Calculated properties

Formula & Case & Method & Remark & Quadrupole coupling C_Q of ¹⁷O [MHz] \\
\hline
amorphous InGaZnO4 & O atom (bonded to 2 Ga and 1 Zn; 3.28 Å from the defect) at interstitial H (charge -1; as H on metal; nearest metals Zn at 1.6 Å, In at 1.9 Å, Zn at 2.5 Å, Ga at 3.5 Å and Ga at 3.5 Å) & HSE06 on r2SCAN geometries & such values missed their lab check; a learned potential made the glass; usually not the lowest form at this charge & 3.48 \\